Simulation summary

O vacancy trapping two H in amorphous InGaZnO4 prepared by cooling at 270 K/ps, site average by DD-PBE0 + transition-state theory with r²SCAN prefactors (remark: a learned potential made the glass; not checked against measurements) → log10 of the per-second rate, lowest barrier, for 2 M–H → M–H + hydroxyl at charge 0 and 100 °C -3.9, log10 of the per-second rate, lowest barrier, for 2 M–H → M–H + hydroxyl at charge 0 and 250 °C 1.0, log10 of the per-second rate, lowest barrier, for 2 M–H → M–H + hydroxyl at charge 0 and 400 °C 3.8